DFT results

formula; case; theory; remark; shortest bond length Ru-Al [Å]; longest bond length Ru-Al [Å]; shortest bond length Ru-Ru [Å]; longest bond length Ru-Ru [Å]; bond length Ru-O (to the adsorbate) [Å]; bond length Ru-C (to the adsorbate) [Å]
clean (110)-oriented RuAl surface; "surface Ru atom (bonded to 6 Al and 4 Ru, and to O and C of the adsorbate; 0.1 Å above the adsorbate-free surface's top heavy atom; one of 2 alike) beside reacted Mo(CO)6 (split into C5MoO5 (on Al and Ru) and CO (on Al and Ru)), 1.00 nm⁻² coverage"; r2SCAN+rVV10; other products may be lower; 2.54; 2.65; 2.93; 3.04; 2.15; 2.35